Calculated properties

Q: What does r2SCAN+U give for MgNi$_{2}$O$_{4}$ (I4$_{1}$/a, No. 88)?
A: The bulk over shear modulus is 2.72, the longitudinal sound speed is 7.33 km/s, the transverse sound speed is 3.64 km/s, the mean sound speed is 4.09 km/s, the Debye temperature is 566 K and the minimum lattice thermal conductivity is 1.8 W/(m K).

Task: estimate the r2SCAN+rVV10 result for Zr$_{4}$PTe$_{5}$ (C2/m, No. 12).
Answer: energy of formation -1.2 eV per atom

Task: estimate the r2SCAN result for Ti$_{4}$C$_{2}$PS (P$\bar{6}$m2, No. 187).
Answer: resistivity times mean free path along worst axis 24.9 ×10⁻¹⁶ Ω m²

Q: What does r2SCAN+rVV10 give for NaSe2 (I-42d)?
A: The mean Bader charge (Na) is 0.86 e and the mean Bader charge (Se) is -0.43 e.

Task: estimate the r2SCAN result for MnAl$_{5}$ (I4/mcm, No. 140).
Answer: resistivity times mean free path along worst axis 23.4 ×10⁻¹⁶ Ω m²

Q: What does r2SCAN+rVV10 shifted to the HSE06 gap give for K$_{3}$Y$_{2}$NpS$_{6}$ (C2/m, No. 12)?
A: The refractive index at 589 nm (nearly perpendicular to the ab plane) is 2.17, the refractive index at 589 nm (at 29° from b) is 2.42 and the refractive index at 589 nm (at 28° from a) is 2.65.

Task: estimate the r2SCAN+rVV10 result for Rb2MgTlSb2 (Ibam).
Answer: calculated band gap with spin-orbit coupling 0.00 eV

Q: What does r2SCAN give for LaNi3In2 (P-62m)?
A: The volume is 18 Å³ per atom.

Task: estimate the r2SCAN result for NaGdAs$_{2}$O$_{7}$ (C2, No. 5).
Answer: other spins edge below the valence band top 0.10 eV and other spins edge above the conduction band bottom 0.05 eV

Q: What does r2SCAN+U+rVV10 give for Cs2MnBr4 (Pnma)?
A: The mean Bader basin volume (Cs) is 39.9 Å³, the mean Bader basin volume (Mn) is 14.8 Å³ and the mean Bader basin volume (Br) is 42.9 Å³.

Task: estimate the r2SCAN+rVV10 shifted to the HSE06 gap result for K2UBr6 (potassium uranium bromide) (P-31m, trigonal).
Answer: onset of direct absorption at 1 per μm 4.72 eV, calculated onset above band gap 1.62 eV, onset of direct absorption at 10 per μm 4.84 eV, direct absorption at 589 nm 0.00 per μm and efficiency of an ideal solar cell 0.5 μm thick by direct absorption 0.4 %

Q: What does r2SCAN give for Sc$_{6}$SnAs$_{2}$S$_{3}$ (C2/m, No. 12)?
A: The nearest neighbours (Sc–S) is 2.61 Å, the nearest neighbours (Sc–As) is 2.68 Å and the nearest neighbours (Sc–Sn) is 2.81 Å.

Q: What does r2SCAN give for rock salt ScAs?
A: The electrons per atom (filled shells, Sc 3d) is 1.8, the electrons per atom (filled shells, As 4s) is 1.6, the band centre from the Fermi level (filled shells, As 4s) is -10.70 eV, the electrons per atom (filled shells, As 4p) is 4.1 and the band centre from the Fermi level (filled shells, As 4p) is -2.63 eV.

Q: What does r2SCAN give for Ba$_{4}$SrIn$_{2}$ (R$\bar{3}$m, No. 166) (remark: metallic, and in good metals electrons carry most of the heat)?
A: The bulk over shear modulus is 2.04, the longitudinal sound speed is 2.48 km/s, the transverse sound speed is 1.35 km/s, the mean sound speed is 1.51 km/s, the Debye temperature is 126 K and the minimum lattice thermal conductivity is 0.23 W/(m K).

Q: What does r2SCAN+U give for CsNpF6 (R-3)?
A: The mean Bader basin volume (Cs) is 35.5 Å³, the mean Bader basin volume (Np) is 15.0 Å³ and the mean Bader basin volume (F) is 17.2 Å³.

Q: What does r2SCAN give for TmPdAl (Pnma)?
A: The nearest neighbours (Pd–Al) is 2.58 Å and the nearest neighbours (Tm–Pd) is 2.80 Å.